## a single Cu adatom on Cu(100) with Ge in a quarter of its top layer
transition-state theory on RPBE with r²SCAN+rVV10's prefactor results
remark: not checked against measurements; the added element's arrangement is assumed; the prefactor is assumed, and may be tenfold off
kex per path, adatom ↔ surface atom (T = 25 °C): 1.4e+08 s⁻¹
kex per path, adatom ↔ surface atom (T = 100 °C): 1.1e+09 s⁻¹
kex per path, adatom ↔ surface atom (T = 250 °C): 1.2e+10 s⁻¹
kex per path, adatom ↔ surface atom (T = 400 °C): 4.4e+10 s⁻¹

## isolated Ru adatom on Ta(110) with 25% Zn in the top layer
transition-state theory on RPBE with r²SCAN+rVV10's prefactor results
remark: not checked against measurements; the added element's arrangement is assumed; the prefactor is assumed, and may be tenfold off
kex per path, adatom ↔ surface atom (T = 25 °C): 0.40 s⁻¹
kex per path, adatom ↔ surface atom (T = 100 °C): 160 s⁻¹
kex per path, adatom ↔ surface atom (T = 250 °C): 140000 s⁻¹
kex per path, adatom ↔ surface atom (T = 400 °C): 6.3e+06 s⁻¹

## isolated Mo adatom on W(110) with 25% Mg in the top layer
transition-state theory on r²SCAN+rVV10 results
remark: not checked against measurements; the added element's arrangement is assumed; the prefactor is assumed, and may be tenfold off
kex per path, adatom ↔ surface atom (T = 25 °C): 1.3e-26 s⁻¹
kex per path, adatom ↔ surface atom (T = 100 °C): 9.5e-19 s⁻¹
kex per path, adatom ↔ surface atom (T = 250 °C): 8.5e-10 s⁻¹
kex per path, adatom ↔ surface atom (T = 400 °C): 7.9e-05 s⁻¹

## a single W adatom on Mo(110) with In in a quarter of its top layer
transition-state theory on r²SCAN+rVV10 results
remark: not checked against measurements; the added element's arrangement is assumed; the prefactor is assumed, and may be tenfold off
kex per path, adatom ↔ surface atom (T = 25 °C): 3.3e-28 s⁻¹
kex per path, adatom ↔ surface atom (T = 100 °C): 4.4e-20 s⁻¹
kex per path, adatom ↔ surface atom (T = 250 °C): 8e-11 s⁻¹
kex per path, adatom ↔ surface atom (T = 400 °C): 1.1e-05 s⁻¹

## Rh adatom on Co(2 ML)/Rh(111), pseudomorphic
transition-state theory on r²SCAN+rVV10 results
remark: not checked against measurements; it's partly embedded in the top layer; the added element's arrangement is assumed; the prefactor is assumed, and may be tenfold off
kex per path, adatom ↔ surface atom (T = 25 °C): 12000 s⁻¹
kex per path, adatom ↔ surface atom (T = 100 °C): 860000 s⁻¹
kex per path, adatom ↔ surface atom (T = 250 °C): 1.2e+08 s⁻¹
kex per path, adatom ↔ surface atom (T = 400 °C): 2e+09 s⁻¹

## single Ir adatom on fcc Co(100)
transition-state theory on r²SCAN+rVV10 with RPBE's prefactor results
remark: this method missed its lab check on barriers; probably depends on the cell's size; the prefactor is assumed, and may be tenfold off
kex per path, adatom ↔ surface atom (T = 25 °C): 6.6e-19 s⁻¹
kex per path, adatom ↔ surface atom (T = 100 °C): 9.1e-13 s⁻¹
kex per path, adatom ↔ surface atom (T = 250 °C): 8.9e-06 s⁻¹
kex per path, adatom ↔ surface atom (T = 400 °C): 0.067 s⁻¹